When gaseous AlCl2(Me-amd)⁺ (doublet, cation of: dichloro(N,N'-dimethylacetamidinato)aluminium) is calculated with ωB97X-D3(BJ), the zero-point energy is 3.660 eV.
When Ti(cyclo[CCHCHCHCHCH]) adsorbed on Al-terminated γ-TiAl(110) is calculated with RPBE//rev-vdW-DF2 (remark: the same calculation in rev-vdW-DF2 missed its lab check), the formation energy (reference species: Ti(s), CH4(g), H2(g)) is 6.95 eV.
We ran rev-vdW-DF2 on Al(CH3)2Cp adsorbed on Al-terminated RuAl(100) and found that its ΔE_ZPE,ads is -0.05 eV, its net charge of the adsorbed species by Bader analysis is -1.65 e, its ΔΦ upon adsorption (1 adsorbate per 1.07 nm²) is 0.16 eV and its highest harmonic vibrational frequency of the adsorbate is 3082 cm⁻¹.
When the P42/nmc polymorph of ZrO2 with an overall cation-site Y occupancy of 12.5%, a compensating O-site vacancy fraction of 3.12% and the dopants ordered to fill contiguous cation planes one at a time, perpendicular to the polar polymorph's c axis (stress-free, Zr28Y4O62 cell) is calculated with r2SCAN+rVV10 (remark: this method missed its lab check; the polar phase is strongly distorted), the ΔE vs. Pca2_1 is -34.2 meV per formula unit.
When atomic S/Cu(111), clean surface (coverage 1.14 per nm²) is calculated with RPBE (remark: the same calculation in r2SCAN+rVV10 missed its lab check), the adsorption energy, defined as E(adsorbate/surface) − E(surface) − E(free adsorbate) is -4.04 eV.
When an O atom (bonded to 1 In, 1 Ga and 1 Zn; 2.75 Å from the defect) at interstitial H (charge -1; as a hydroxyl; nearest metals Zn at 2.2 Å, Ga at 2.5 Å, Ga at 2.7 Å, In at 2.8 Å and Ga at 3.0 Å) in amorphous phase of In-Ga-Zn-O with 1:3:2 cation stoichiometry is calculated with HSE06 on r2SCAN geometries (remark: such values missed their lab check; a learned potential made the glass; it may ionize in a larger cell; metals trap two of the electrons, and in HSE06 such forms are almost never as stable as charge +1; includes a lasting rearrangement of the glass), the C_Q (e²qQ/h) of ¹⁷O is 5.20 MHz.
When the reaction PH3 → PH2* + H* (opening one of the surface's Si-O bonds) on dried a-SiO2 substrate with strained Si exposed at the surface and free OH at 1.4 groups/nm² (1.45 nm² cell) is calculated with HSE06-D3(BJ)//r2SCAN+rVV10 (remark: r2SCAN+rVV10 missed its lab check on barriers; one patch of a glass that a learned potential made; the slab has a lower form), the activation energy from the adsorbed state is 0.84 eV and the saddle-point energy relative to the isolated reactants is 0.12 eV.
We ran RPBE//rev-vdW-DF2 on the reaction TaCpN* → TaN* + (Cp)* on N-terminated ε-TaN(10-11) (remark: this method puts whole depositions too far uphill) and found that its reaction energy for separately adsorbed reactants and products is 1.16 eV.
We ran CCSD(T)//PBE0-D3(BJ) on the gas-phase reaction BCl2I → BClI + Cl (remark: not checked against measurements) and found that its bond strength as the dissociation enthalpy at T = 298 K is 479.9 kJ mol⁻¹.
When beta-TiCu3 (axes a < c < b) is calculated with r2SCAN meta-GGA, the cell parameter a is 4.271 angstrom, the b is 5.381 angstrom and the cell parameter along the c axis is 4.385 angstrom.
When an In atom (neighbours O at 2.05, 2.10, 2.17, 2.19 and 2.21 Å; nearest metal Ga at 2.97 Å; 2.49 Å from the defect) at an O vacancy (charge +1; the missing O was bonded to 3 In and 1 Zn; nearest metals In at 1.8 Å, Zn at 1.9 Å, In at 2.5 Å, In at 2.6 Å and Ga at 3.5 Å) in InGaZnO4 in the amorphous phase is calculated with r2SCAN meta-GGA (remark: not checked against measurements; a learned potential made the glass; this method's Ga and In couplings were 30 to 70% too small in two measured radicals; the isotropic part lacks core polarization; this form is never the stable one in HSE06), the isotropic hyperfine constant A_iso of ¹¹⁵In is -22.6 MHz, the weakest principal hyperfine coupling to the indium-115 nucleus is -20.0 MHz, the middle eigenvalue of the In-115 hyperfine matrix (ordered by magnitude) is -23.8 MHz and the ¹¹⁵In A-tensor principal value (largest by absolute value) is -24.2 MHz.
When F trapped at a vacancy of Si in TiSi (Pnma) (F next to 3 Ti) is calculated with r2SCAN meta-GGA, the net Bader charge of fluorine is -0.84 e and the volume of the F atom's Bader basin is 10.4 Å3.
We ran G0W0@r2SCAN + r2SCAN relaxation energies on a titanium interstitial defect in tetragonal HfO2 (P42/nmc, No. 137) (remark: a lower state may be missing; less sure for a partly filled d or f shell; the host's gap may be too narrow; not converged with the cell's size; not checked against measurements) and found that its (+1/0) defect level above the top of the valence band is 4.80 eV.
When atomic Hf adsorbed on Hf/N-terminated HfN(100) is calculated with r2SCAN+rVV10//rev-vdW-DF2 (remark: the same calculation in rev-vdW-DF2 missed its lab check; the program warned about an electronic state), the formation energy with solid elemental Hf as reference is 2.28 eV.
We ran scalar-relativistic PBE0 on an isolated neutral Be–Ni atom pair (lowest electronic state found, relative to the separate atoms) (remark: not checked against measurements) and found that its E_int at R = 0.35 Å is 635.0 eV, its E_int at R = 0.4 Å is 450.7 eV, its E_int at R = 0.45 Å is 329.8 eV, its E_int at R = 0.5 Å is 245.1 eV, its E_int at R = 0.6 Å is 136.6 eV and its E_int at R = 0.7 Å is 76.43 eV.
When CHOH(a) → CH(a) + OH(a), Al3Sc(111), Al/Sc termination is calculated with optB88-vdW//rev-vdW-DF2 (remark: not checked against measurements), the reaction energy for separately adsorbed reactants and products is -1.48 eV.